Fe5CoGa2 [Pbam]
functional: r²SCAN
shear modulus: 71 GPa
Young's modulus: 186 GPa

Mg₂NiO₃ [Immm]
functional: r2SCAN+rVV10
shear modulus: 127 GPa
Young's modulus: 311 GPa

ScGa [Cmcm]
functional: r²SCAN
shear modulus: 52 GPa
Young's modulus: 129 GPa

USc₅C₅ [C2/m]
functional: r²SCAN
shear modulus: 94 GPa
Young's modulus: 233 GPa

Cs2GeO2Se [P21/m]
functional: r2SCAN+rVV10
shear modulus: 7 GPa
Young's modulus: 19 GPa

MgGaAlTe₄ [I4̄]
functional: r²SCAN
shear modulus: 17 GPa
Young's modulus: 43 GPa

MgCd2S3 [Cmc21]
functional: r²SCAN
shear modulus: 18 GPa
Young's modulus: 49 GPa

β-K2SO4-type Ba₂SiO₄
functional: r²SCAN
shear modulus: 38 GPa
Young's modulus: 98 GPa